Computed values

compound & space group & case & method & remark & result \\
\hline
bulk ZrF4 & C2/c & etch reaction ZrF4(s) + 2 Hhfac(g) → ZrF2(hfac)2(g) + 2 HF(g) & rev-vdW-DF2//r²SCAN+rVV10 & only r2SCAN+rVV10 has a lab check's verdict & overall reaction energy per atom removed 1.68 eV \\
c-silicon & - & (Al_Si–Te_Si) defect complex, charge +1, atom: Te with 3 Si at 2.60 Å and 1 Al at 2.69 Å, part of the defect & HSE06 ΔSCF on r²SCAN geometries & such values missed their lab check, which had only other elements; one k-point can split like atoms by about 0.3 eV & Te 3d core-level binding energy shift relative to substitutional Te on the Si site in charge state +2 -0.57 eV \\
SiOCH, modeled as methylated amorphous SiO2 with 2.8 Si-CH3 and 1.4 OH per nm² & - & reaction O-H* + Ru(PhEt)(Et-chd) → O-Ru(PhEt)(Et-chd·H)* (Ru(PhEt)(Et-chd) = (1-ethyl-1,4-cyclohexadiene)(ethylbenzene)ruthenium) at a full inhibitor layer of bis(dimethylamino)dimethylsilane (bound by SiMe2(NMe2)2 + H* → SiC4H12N* + C2H7N; 0.7 per nm²), cell footprint 1.45 nm² & HSE06-D3(BJ)//r²SCAN+rVV10 & not checked against measurements; one patch of a glass that a learned potential made; the slab may have a lower form & energy of the transition state with respect to the separated reactants 1.15 eV; surface reaction barrier starting from the adsorbed state 1.95 eV; shift of the transition-state energy by the inhibitor, inhibited less uninhibited surface, each at its best site 0.65 eV; reaction energy to the adsorbed products, relative to the separated reactants -0.03 eV \\
alpha-phase Al2O3 with a clean exposed (0001) plane & - & ordered monolayer of the carboxylic acid C5H10O2 (R-COOH → RCOO* + H*, R = butyl, H* on a surface anion), 3.41 molecules/nm², 2 per cell & rev-vdW-DF2 & this kind of calculation missed its lab check; a surface atom has sunk, which raises the work function, and another form may be as low & SAM thickness (uncoated surface's top atom to molecules' top atom, H atoms excluded) 5.5 Å \\